Simulation summary

crystal  system  method  remark  vertical emission energy for recombination of a conduction band electron with the defect in charge state +2 [eV]  vertical optical ionization energy, electron to the conduction band, initial charge state +1 [eV]
monoclinic HfO2  Se on the O site (Se_O), O site with Hf coordination number 3 and average bond distance 2.08 Å, supercell moment 0 μB for charge +2, 1 μB for charge +1  HISS  it has rearranged away from the named sites; one charge is never the lowest (negative U); such values missed their lab check  1.22  5.65